DFT-LDA gives MgCuSnS₄ (Imma) a near-Fermi-level density of states (DOS, window half-width ≈ 0.4 eV) of 0.661 states/eV per atom. r2SCAN meta-GGA predicts that NbSn (Cmcm) has a near-Fermi-level density of states (DOS, window half-width ≈ 0.4 eV) of 0.523 states/eV per atom. MS0 predicts that manganese-site rhenium (next to 4 Mn and 4 Si) in trimanganese silicide (Mn₃Si) (Fm3̄m) (sublattice concentration 1/24) has a near-Fermi-level density of states (DOS, window half-width ≈ 0.4 eV) of 0.441 states/eV per atom, a spin polarization near the Fermi level of -83.79 %, a total magnetization of the cell of 24 μ_B and a largest atomic spin magnetic moment of 1.556 μ_B. GGA-PBEsol predicts that ruthenium-site cobalt (next to 8 Al, 2 Ni and 4 Ru) in Ru₅Ni₂Al₇ (P4/mmm) (x_Co = 20%) has a near-Fermi-level density of states (DOS, window half-width ≈ 0.4 eV) of 0.587 states/eV per atom, a spin polarization near the Fermi level of 1.48 %, a total magnetization of the cell of 0.276 μ_B and a largest atomic spin magnetic moment of 0.349 μ_B. GGA-PBEsol predicts that ZrAu₂Al (Fm3̄m) has a near-Fermi-level density of states (DOS, window half-width ≈ 0.4 eV) of 0.359 states/eV per atom. GGA-PBEsol gives SrPtCuGa₂ (Cmme) a near-Fermi-level density of states (DOS, window half-width ≈ 0.4 eV) of 0.468 states/eV per atom. r²SCAN+rVV10 gives Cu substituting for Au in HfZr2PtAu2Al3 (Amm2) (1 in 8) a near-Fermi-level density of states (DOS, window half-width ≈ 0.4 eV) of 0.371 states/eV per atom. vdW-DF-cx gives aluminum-site titanium (site 1 of 2) in D022 tantalum trialuminide (x_Ti = 6.67%) a near-Fermi-level density of states (DOS, window half-width ≈ 0.4 eV) of 0.284 states/eV per atom. vdW-DF2 gives Cu₂In (Fd3̄m) (remark: doubtful) a near-Fermi-level density of states (DOS, window half-width ≈ 0.4 eV) of 0.288 states/eV per atom. vdW-DF2 gives a neutral missing platinum atom in FePt₃ (P6₃/mmc) (supercell of 24 atoms) a near-Fermi-level density of states (DOS, window half-width ≈ 0.4 eV) of 1.051 states/eV per atom, a spin polarization near the Fermi level of -30.68 % and a largest atomic spin magnetic moment of 3.060 μ_B. GGA-PBEsol predicts that titanium-site tantalum in HfGa2-type TiAl₂ (sublattice concentration 1/8) has a near-Fermi-level density of states (DOS, window half-width ≈ 0.4 eV) of 0.465 states/eV per atom. r²SCAN+D3(BJ) gives a neutral rhodium antisite on the zinc site in RhPt₂Zn₄ (I4/mmm) (supercell of 28 atoms) a near-Fermi-level density of states (DOS, window half-width ≈ 0.4 eV) of 0.344 states/eV per atom.